Formula & Symmetry & Theory & Result \\
\hline
GdMg2MnH8 & P-3m1, trigonal & r²SCAN & Mg quadrupolar coupling constant C_Q (absolute value) 2.51 MHz; frequency of the uppermost Mg NQR line 0.754 MHz; V_zz at the Mn nucleus 1.06 ×10²¹ V/m²; quadrupole asymmetry parameter for manganese 0.00; Mn quadrupolar coupling constant C_Q (absolute value) 8.44 MHz; frequency of the uppermost Mn NQR line 2.53 MHz \\
Cs3KCu2As2 & Pm, monoclinic & r2SCAN+rVV10 & Cu quadrupolar coupling constant C_Q (absolute value) 50.6 MHz; frequency of the uppermost Cu NQR line 25.3 MHz \\
C20H12CuN2O4 & C2/c & r2SCAN+rVV10 & Cu quadrupolar coupling constant C_Q (absolute value) 25.3 MHz; frequency of the uppermost Cu NQR line 12.8 MHz \\
La2Pd2Cu15 & R-3m, rhombohedral & r²SCAN & Pd quadrupolar coupling constant C_Q (absolute value) 131 MHz; frequency of the uppermost Pd NQR line 39.2 MHz \\
BaAg3Ga & Fmm2, orthorhombic & r²SCAN & Ga quadrupolar coupling constant C_Q (absolute value) 4.58 MHz; frequency of the uppermost Ga NQR line 2.30 MHz \\
C14H4N4O2S2 & P2_1/c, monoclinic & r2SCAN+rVV10 & S quadrupolar coupling constant C_Q (absolute value) 32.1 MHz; frequency of the uppermost S NQR line 16.1 MHz \\
Ba2Rh4Sn3Bi & P-4m2, tetragonal & r²SCAN & Bi quadrupolar coupling constant C_Q (absolute value) 381 MHz; frequency of the uppermost Bi NQR line 63.5 MHz \\
Ca2CrF8 & P-1, triclinic & r2SCAN+U & Cr quadrupolar coupling constant C_Q (absolute value) 32.6 MHz; frequency of the uppermost Cr NQR line 18.1 MHz \\
Zr4TaIn3 & I4/mmm, tetragonal & r²SCAN & Ta quadrupolar coupling constant C_Q (absolute value) 862 MHz; frequency of the uppermost Ta NQR line 185 MHz \\
LiGdUF8 & I-4 & r2SCAN+U & Gd quadrupolar coupling constant C_Q (absolute value) 53.6 MHz; frequency of the uppermost Gd NQR line 26.9 MHz \\
LaCuF5 & C2/c, monoclinic & r2SCAN+U & Cu quadrupolar coupling constant C_Q (absolute value) 131 MHz; frequency of the uppermost Cu NQR line 68.3 MHz \\
Ba2IrPdN & P4/mmm, tetragonal & r2SCAN+rVV10 & N quadrupolar coupling constant C_Q (absolute value) 2.31 MHz; frequency of the uppermost N NQR line 1.74 MHz \\
Ir2MoIn & P4/mmm & r²SCAN & In quadrupolar coupling constant C_Q (absolute value) 105 MHz; frequency of the uppermost In NQR line 17.5 MHz \\
Rb4BiH & Cmcm, orthorhombic & r2SCAN+rVV10 & H quadrupolar coupling constant C_Q (absolute value) 0.0062 MHz; frequency of the uppermost H NQR line 0.0052 MHz \\
Sc3Zr3FeSb2 & P-62m & r²SCAN & Sb quadrupolar coupling constant C_Q (absolute value) 16.2 MHz; frequency of the uppermost Sb NQR line 4.86 MHz \\
NaIn2MoF8 & C2/m, monoclinic & r2SCAN+U & In quadrupolar coupling constant C_Q (absolute value) 377 MHz; frequency of the uppermost In NQR line 62.8 MHz; V_zz at the Mo nucleus -2.90 ×10²¹ V/m²; quadrupole asymmetry parameter for molybdenum 0.35; Mo quadrupolar coupling constant C_Q (absolute value) 1.54 MHz; frequency of the uppermost Mo NQR line 0.453 MHz \\
Ba2CuAu3As4 & P-4m2, tetragonal & r²SCAN & Cu quadrupolar coupling constant C_Q (absolute value) 4.42 MHz; frequency of the uppermost Cu NQR line 2.21 MHz \\
Hf3CoAl3Si2 & P-62m, hexagonal & r²SCAN & Co quadrupolar coupling constant C_Q (absolute value) 8.79 MHz; frequency of the uppermost Co NQR line 1.88 MHz; V_zz at the Al nucleus -1.90 ×10²¹ V/m²; quadrupole asymmetry parameter for aluminum 0.11; Al quadrupolar coupling constant C_Q (absolute value) 6.74 MHz; frequency of the uppermost Al NQR line 2.02 MHz \\
HfCo2Cu & P4/mmm & r²SCAN & Co quadrupolar coupling constant C_Q (absolute value) 30.3 MHz; frequency of the uppermost Co NQR line 6.50 MHz; V_zz at the Cu nucleus -1.06 ×10²¹ V/m²; quadrupole asymmetry parameter for copper 0.00; Cu quadrupolar coupling constant C_Q (absolute value) 5.64 MHz; frequency of the uppermost Cu NQR line 2.82 MHz \\
Sm2Ti2O5S2 & I4/mmm, tetragonal & r²SCAN & S quadrupolar coupling constant C_Q (absolute value) 1.96 MHz; frequency of the uppermost S NQR line 0.979 MHz \\
Hf6ZnSb2 & P-62m, hexagonal & r²SCAN & Sb quadrupolar coupling constant C_Q (absolute value) 30.2 MHz; frequency of the uppermost Sb NQR line 9.05 MHz \\
C2H8Cl3MnN & P2_1/c, monoclinic & r2SCAN+rVV10 & Mn quadrupolar coupling constant C_Q (absolute value) 12.8 MHz; frequency of the uppermost Mn NQR line 3.43 MHz \\
Ba3MnMo2O9 & C2 & r2SCAN+U & Mo quadrupolar coupling constant C_Q (absolute value) 2.39 MHz; frequency of the uppermost Mo NQR line 0.680 MHz \\
C15H13Br2CoN5S & P-1, triclinic & r2SCAN+rVV10 & S quadrupolar coupling constant C_Q (absolute value) 37.0 MHz; frequency of the uppermost S NQR line 18.7 MHz \\
MnRuZn2 & I4/mmm, tetragonal & r²SCAN & Ru quadrupolar coupling constant C_Q (absolute value) 45.6 MHz; frequency of the uppermost Ru NQR line 13.7 MHz; V_zz at the Zn nucleus -4.09 ×10²¹ V/m²; quadrupole asymmetry parameter for zinc 0.00; Zn quadrupolar coupling constant C_Q (absolute value) 12.1 MHz; frequency of the uppermost Zn NQR line 3.62 MHz \\
Ba7BrClF12 & P-6, hexagonal & r²SCAN & Cl quadrupolar coupling constant C_Q (absolute value) 1.39 MHz; frequency of the uppermost Cl NQR line 0.697 MHz \\
In4Ga4Sn & I4/mmm, tetragonal & r²SCAN & Ga quadrupolar coupling constant C_Q (absolute value) 15.3 MHz; frequency of the uppermost Ga NQR line 7.65 MHz \\
InVO4 & I4_1/amd, tetragonal & r²SCAN & V quadrupolar coupling constant C_Q (absolute value) 1.50 MHz; frequency of the uppermost V NQR line 0.322 MHz; V_zz at the O nucleus 4.81 ×10²¹ V/m²; quadrupole asymmetry parameter for oxygen 0.57; O quadrupolar coupling constant C_Q (absolute value) 2.98 MHz; frequency of the uppermost O NQR line 0.845 MHz \\
Mg8Pd2In & C2/m, monoclinic & r²SCAN & In quadrupolar coupling constant C_Q (absolute value) 129 MHz; frequency of the uppermost In NQR line 20.0 MHz \\
NaGd(SeO4)2 & P-1, triclinic & r²SCAN & Gd quadrupolar coupling constant C_Q (absolute value) 466 MHz; frequency of the uppermost Gd NQR line 249 MHz \\
Rb4RuH6 & R-3c, rhombohedral & r²SCAN & H quadrupolar coupling constant C_Q (absolute value) 0.053 MHz; frequency of the uppermost H NQR line 0.041 MHz \\
ordered Zr1.5Ti0.5Pd & Cmmm, orthorhombic & r²SCAN & Pd quadrupolar coupling constant C_Q (absolute value) 97.9 MHz; frequency of the uppermost Pd NQR line 28.4 MHz \\